According to transition-state theory on optB88-vdW//r2SCAN+rVV10, the reaction O-H* + MoCl5 → O-MoCl4* + HCl at a full inhibitor layer of bis(dimethylamino)dimethylsilane (bound by SiMe2(NMe2)2 + H* → SiC4H12N* + C2H7N; 2.1 per nm²), less one molecule per cell, on non-crystalline SiO2 with 4.1 surface OH groups per square nanometer (1.45 nm² supercell, gas pressure 10 Pa) (remark: not checked against measurements; one patch of a glass that a learned potential made; the reference layer relaxed to a lower form; the slab has a lower form; with estimated vibrations) has a log10 of net reaction events per site per second at 250 °C, disregarding competing reactions of 0.1, a log10 of net reaction events per site per second at 400 °C, disregarding competing reactions of -0.1 and a log10 of net reaction events per site per second at 550 °C, disregarding competing reactions of -0.2.
According to transition-state theory on HSE06-D3(BJ)//r2SCAN+rVV10, the reaction Ru(tmm)(CO)3 → Ru(tmm)(CO)2* + CO (Ru(tmm)(CO)3 = tricarbonyl(trimethylenemethane)ruthenium) at a full inhibitor layer of pivalic acid (bound by tBuCOOH + NH2* → C5H9O2* + NH3; 3.4 per nm²), less one molecule per cell, on a-Si3N4 with 4.3 NH2/nm² and 4.3 NH/nm² (1.16 nm² supercell, gas pressure 10 Pa) (remark: not checked against measurements; an unconfirmed saddle; its edge-sharing tetrahedra may be unusually reactive; one patch of a glass that a learned potential made; the slab has a lower form; with estimated vibrations) has a log10 of net reaction events per site per second at 150 °C, disregarding competing reactions of -26.8, a log10 of net reaction events per site per second at 250 °C, disregarding competing reactions of -21.7 and a log10 of net reaction events per site per second at 350 °C, disregarding competing reactions of -18.2.
At the transition-state theory on HSE06-D3(BJ)//r2SCAN+rVV10 level, the reaction O-[C3H9Si]* + MoCl5 → O-MoCl4* + [C3H9Si]Cl at a full inhibitor layer of (dimethylamino)trimethylsilane (bound by SiMe3(NMe2) + H* → SiC3H9* + C2H7N; 2.5 per nm²), less one molecule per cell, on amorphous Si2N2O slab bearing NH2 (1.7 nm⁻²), OH (3.4 nm⁻²) and NH (3.4 nm⁻²) (1.18 nm² supercell, gas pressure 10 Pa) (remark: not checked against measurements; its edge-sharing tetrahedra may be unusually reactive; its electronic state is in doubt; one patch of a glass that a learned potential made; the slab has a lower form; with estimated vibrations) shows a log10 of net reaction events per site per second at 250 °C, disregarding competing reactions of -17.6, a log10 of net reaction events per site per second at 400 °C, disregarding competing reactions of -14.4 and a log10 of net reaction events per site per second at 550 °C, disregarding competing reactions of -12.4.
According to transition-state theory on optB88-vdW//r2SCAN+rVV10, the reaction Mo(CO)6 → Mo(CO)5* + CO on AlN(0001), with NH2 on three in four of the top Al atoms and NH3 on the rest (1.00 nm² cell, gas at 10 Pa) (remark: r2SCAN+rVV10 missed its lab check on sticking probabilities; the polar slab has an unscreened field) has a log10 of net reaction events per site per second at 150 °C, disregarding competing reactions of -10.1, a log10 of net reaction events per site per second at 250 °C, disregarding competing reactions of -8.1, a log10 of net reaction events per site per second at 350 °C, disregarding competing reactions of -6.7 and a log10 of net reaction events per site per second at 450 °C, disregarding competing reactions of -5.7.
At the transition-state theory on HSE06-D3(BJ)//r2SCAN+rVV10 level, the reaction [C5H7O2]* + Hf(NMe2)4 → NMe2* + [C5H7O2]Hf(NMe2)3* (Hf(NMe2)4 = tetrakis(dimethylamido)hafnium) at a full inhibitor layer of acetylacetone (enol) (bound by Hacac + OH* → C5H7O2* + H2O; 2.0 per nm²), less one molecule per cell, on non-crystalline TiO2 with 4.1 surface OH groups per square nanometer (1.46 nm² supercell, gas pressure 10 Pa) (remark: not checked against measurements; from a constrained structure, not a true saddle; one patch of a glass that a learned potential made; the product can fall back, so it assumes a further step that takes 1 s; with estimated vibrations) shows a log10 of net reaction events per site per second at 150 °C, disregarding competing reactions of -5.5, a log10 of net reaction events per site per second at 250 °C, disregarding competing reactions of -6.9 and a log10 of net reaction events per site per second at 350 °C, disregarding competing reactions of -9.0.
According to transition-state theory on r2SCAN+rVV10, the reaction Mo(NtBu)2(NMe2)2 → Mo(NtBu)(NMe2)2* + NtBu* (Mo(NtBu)2(NMe2)2 = bis(tert-butylimido)bis(dimethylamido)molybdenum) at a full inhibitor layer of bis(dimethylamino)dimethylsilane (bound by SiMe2(NMe2)2 → SiC4H12N* + C2H6N*; 1.3 per nm²) on pristine W(110) (1.48 nm² supercell, gas pressure 10 Pa) (remark: not checked against measurements; from a constrained structure, not a true saddle; the final products' energy is unknown; the inhibitors move aside, over an unknown barrier; with estimated vibrations) has a log10 of net reaction events per site per second at 150 °C, disregarding competing reactions of -52.7, a log10 of net reaction events per site per second at 250 °C, disregarding competing reactions of -43.9 and a log10 of net reaction events per site per second at 350 °C, disregarding competing reactions of -37.9.
At the transition-state theory on rev-vdW-DF2//r2SCAN+rVV10 level, the reaction [C4H7O]* + HfCl4 → Cl* + [C4H7O]HfCl3* at a full inhibitor layer of butanal (bound by butanal → C4H7O* + ½ H2; 5.6 per nm²), less one molecule per cell, on clean TiN(100) (1.78 nm² supercell, gas pressure 10 Pa) (remark: not checked against measurements; from a constrained structure, not a true saddle; in the adsorbed product the ligand only bridges to the surface; the rate leaves out the wait in a deeper state, so may be far too fast; the top may be a constrained point on the way into the layer; with estimated vibrations) shows a log10 of net reaction events per site per second at 150 °C, disregarding competing reactions of -1.2, a log10 of net reaction events per site per second at 250 °C, disregarding competing reactions of -1.1 and a log10 of net reaction events per site per second at 350 °C, disregarding competing reactions of -1.3.
At the transition-state theory on HSE06-D3(BJ)//r2SCAN+rVV10 level, the reaction O-H* + MoCp2H2 → O-MoH2(C5H5)* + CpH (MoCp2H2 = bis(cyclopentadienyl)dihydridomolybdenum) at a full inhibitor layer of acetic acid (bound by AcOH + OH* → C2H3O2* + H2O; 5.4 per nm²), less one molecule per cell, on amorphous Al2O3 with 7.2 OH per nm² (1.11 nm² cell, gas at 10 Pa) (remark: not checked against measurements; a higher saddle may lie on the way; an unconfirmed saddle; one patch of a glass that a learned potential made; the reference layer relaxed to a lower form; the separated products may be too high; the slab has a lower form; with estimated vibrations) shows a log10 of net reaction events per site per second at 150 °C, disregarding competing reactions of -41.2, a log10 of net reaction events per site per second at 250 °C, disregarding competing reactions of -33.5 and a log10 of net reaction events per site per second at 350 °C, disregarding competing reactions of -28.2.
At the transition-state theory on optB88-vdW//r2SCAN+rVV10 level, the reaction MoOCl4 → MoOCl3* + Cl* on amorphous MoO3 with 4.1 OH per nm² (a model of molybdenum's native oxide) (1.46 nm² cell, gas at 10 Pa) (remark: r2SCAN+rVV10 missed its lab check on sticking probabilities; from a constrained structure, not a true saddle; one patch of a glass that a learned potential made; the product can fall back, so it assumes a further step that takes 1 s; with estimated vibrations) shows a log10 of net reaction events per site per second at 150 °C, disregarding competing reactions of -2.1, a log10 of net reaction events per site per second at 250 °C, disregarding competing reactions of -4.4, a log10 of net reaction events per site per second at 350 °C, disregarding competing reactions of -5.9 and a log10 of net reaction events per site per second at 450 °C, disregarding competing reactions of -6.9.
At the transition-state theory on ωB97M-V//r2SCAN+rVV10 level, the reaction Cl* + PH3 → PH2* + HCl on Si(100)-2×1:Cl, with a single Cl on every dimer atom (1.18 nm² supercell, gas pressure 10 Pa) (remark: r2SCAN+rVV10 missed its lab check on sticking probabilities) shows a log10 of net reaction events per site per second at 150 °C, disregarding competing reactions of -10.5, a log10 of net reaction events per site per second at 250 °C, disregarding competing reactions of -8.3, a log10 of net reaction events per site per second at 350 °C, disregarding competing reactions of -6.8 and a log10 of net reaction events per site per second at 450 °C, disregarding competing reactions of -5.7.
According to transition-state theory on rev-vdW-DF2//r2SCAN+rVV10, the reaction SiH(NMe2)3 → Si(NMe2)3* + H* (SiH(NMe2)3 = tris(dimethylamino)silane) at a full inhibitor layer of aniline (bound by aniline → C6H6N* + ½ H2; 1.9 per nm²), less one molecule per cell, on pristine Ru(0001) (1.57 nm² supercell, gas pressure 10 Pa) (remark: not checked against measurements; an upper limit; with estimated vibrations) has a log10 of net reaction events per site per second at 150 °C, disregarding competing reactions of 4.3, a log10 of net reaction events per site per second at 250 °C, disregarding competing reactions of 4.3 and a log10 of net reaction events per site per second at 350 °C, disregarding competing reactions of 4.2.
According to transition-state theory on rev-vdW-DF2//r2SCAN+rVV10, the reaction O-H* + HfCp2Cl2 → O-Hf(C5H5)2Cl* + HCl (HfCp2Cl2 = dichlorobis(cyclopentadienyl)hafnium) on non-crystalline HfO2 with 6.7 surface OH groups per square nanometer (1.19 nm² supercell, gas pressure 10 Pa) (remark: this method missed its lab check on sticking probabilities; one patch of a glass that a learned potential made) has a log10 of net reaction events per site per second at 150 °C, disregarding competing reactions of 3.3, a log10 of net reaction events per site per second at 250 °C, disregarding competing reactions of 2.8, a log10 of net reaction events per site per second at 350 °C, disregarding competing reactions of 2.3 and a log10 of net reaction events per site per second at 450 °C, disregarding competing reactions of 2.0.
At the transition-state theory on rev-vdW-DF2//r2SCAN+rVV10 level, the reaction MoCl5 → MoCl5* (between the inhibitors) at a full inhibitor layer of butylamine (bound by BuNH2 → C4H10N* + ½ H2; 5.9 per nm²) on pristine Mo(110) (1.54 nm² supercell, gas pressure 10 Pa) (remark: not checked against measurements; each molecule is taken to wait as the bound ion; from a constrained structure, not a true saddle; the adsorbed precursor is ionized, so this holds only at about one per cell; the inhibitors move aside, over an unknown barrier; the top may be a constrained point on the way into the layer; with estimated vibrations) shows a log10 of net reaction events per site per second at 250 °C, disregarding competing reactions of -12.6, a log10 of net reaction events per site per second at 400 °C, disregarding competing reactions of -10.0 and a log10 of net reaction events per site per second at 550 °C, disregarding competing reactions of -8.3.
At the transition-state theory on HSE06-D3(BJ)//r2SCAN+rVV10 level, the reaction O-[C3H9Si]* + Ru(EtCp)2 → O-Ru(EtCp)* + [C3H9Si]EtCp (Ru(EtCp)2 = bis(ethylcyclopentadienyl)ruthenium) at a full inhibitor layer of (dimethylamino)trimethylsilane (bound by SiMe3(NMe2) + H* → SiC3H9* + C2H7N; 3.4 per nm²), less one molecule per cell, on non-crystalline InGaZnO4 with 6.9 surface OH groups per square nanometer (1.16 nm² supercell, gas pressure 10 Pa) (remark: not checked against measurements; from a constrained structure, not a true saddle; one patch of a glass that a learned potential made; the final products' energy is unknown; the slab has a lower form; with estimated vibrations) shows a log10 of net reaction events per site per second at 150 °C, disregarding competing reactions of -68.0, a log10 of net reaction events per site per second at 250 °C, disregarding competing reactions of -55.3 and a log10 of net reaction events per site per second at 350 °C, disregarding competing reactions of -46.7.
According to transition-state theory on optB88-vdW//r2SCAN+rVV10, the reaction Ru(tmm)(CO)3 → Ru(tmm)(CO)2* + CO* (Ru(tmm)(CO)3 = tricarbonyl(trimethylenemethane)ruthenium) at a full inhibitor layer of butanethiol (bound by BuSH → C4H9S* + ½ H2; 6.1 per nm²) on pristine Co(0001) (1.47 nm² supercell, gas pressure 10 Pa) (remark: not checked against measurements; from a constrained structure, not a true saddle; other bonds change too; the final products' energy is unknown; the inhibitors move aside, over an unknown barrier; the top may be a constrained point on the way into the layer; with estimated vibrations) has a log10 of net reaction events per site per second at 150 °C, disregarding competing reactions of -81.1, a log10 of net reaction events per site per second at 250 °C, disregarding competing reactions of -65.9 and a log10 of net reaction events per site per second at 350 °C, disregarding competing reactions of -55.5.
According to transition-state theory on r2SCAN+rVV10, the reaction [C5H7O2]* + Ru(tmm)(CO)3 → [C5H7O2]Ru(tmm)(CO)2* + CO (Ru(tmm)(CO)3 = tricarbonyl(trimethylenemethane)ruthenium) at a full inhibitor layer of acetylacetone (enol) (bound by Hacac + OH* → C5H7O2* + H2O; 3.1 per nm²), less one molecule per cell, on non-crystalline Ta2O5 with 4.7 surface OH groups per square nanometer (1.27 nm² supercell, gas pressure 10 Pa) (remark: not checked against measurements; one patch of a glass that a learned potential made; the slab has a lower form; with estimated vibrations) has a log10 of net reaction events per site per second at 150 °C, disregarding competing reactions of -11.8, a log10 of net reaction events per site per second at 250 °C, disregarding competing reactions of -9.5 and a log10 of net reaction events per site per second at 350 °C, disregarding competing reactions of -7.9.
At the transition-state theory on r2SCAN+rVV10 level, the reaction Ru(tmm)(CO)3 → Ru(tmm)(CO)2* + CO (Ru(tmm)(CO)3 = tricarbonyl(trimethylenemethane)ruthenium) at a full inhibitor layer of acetylacetone (enol) (bound by Hacac + OH* → C5H7O2* + H2O; 3.0 per nm²) on hydroxylated m-ZrO2(-111) slab carrying 4.5 bridging OH per nm² (1.33 nm² supercell, gas pressure 10 Pa) (remark: not checked against measurements; from a constrained structure, not a true saddle; the final products' energy is unknown; with estimated vibrations) shows a log10 of net reaction events per site per second at 150 °C, disregarding competing reactions of -43.9, a log10 of net reaction events per site per second at 250 °C, disregarding competing reactions of -35.7 and a log10 of net reaction events per site per second at 350 °C, disregarding competing reactions of -30.0.
According to transition-state theory on r2SCAN+rVV10, the reaction O-H* + Ru(tmm)(CO)3 → O-Ru(CO)3(tmm·H)* (Ru(tmm)(CO)3 = tricarbonyl(trimethylenemethane)ruthenium) on Cu2O(100) with 5.6×10¹⁴ cm⁻² bridging OH (copper native oxide model) (1.43 nm² supercell, gas pressure 10 Pa) (remark: this method missed its lab check on sticking probabilities; the product can fall back, so it assumes a further step that takes 1 s; with estimated vibrations) has a log10 of net reaction events per site per second at 150 °C, disregarding competing reactions of -7.2, a log10 of net reaction events per site per second at 250 °C, disregarding competing reactions of -8.5, a log10 of net reaction events per site per second at 350 °C, disregarding competing reactions of -9.3 and a log10 of net reaction events per site per second at 450 °C, disregarding competing reactions of -9.9.
According to transition-state theory on rev-vdW-DF2//r2SCAN+rVV10, the reaction BuPO3H2 → O2P(OH)Bu* + H* (by O-H scission; BuPO3H2 = butylphosphonic acid) on native oxide of Co metal (wurtzite CoO(0001) model, 5.7 bridging OH groups per nm²) (1.40 nm² supercell, gas pressure 10 Pa) (remark: this method missed its lab check on sticking probabilities; an upper limit; no saddle was found; this method nearly closes the oxide's gap) has a log10 of net reaction events per site per second at 150 °C, disregarding competing reactions of 4.3, a log10 of net reaction events per site per second at 250 °C, disregarding competing reactions of 4.3, a log10 of net reaction events per site per second at 350 °C, disregarding competing reactions of 4.0 and a log10 of net reaction events per site per second at 450 °C, disregarding competing reactions of 1.6.